According to DFT-PBEsol, Mo3Ga2B2 [Immm, no. 71] (remark: doubtful: the cell and its end members may not have kept one structure) has a ΔE_mix vs. Immm Mo3B4 and Immm Mo3Ga4 of 304.7 meV per atom.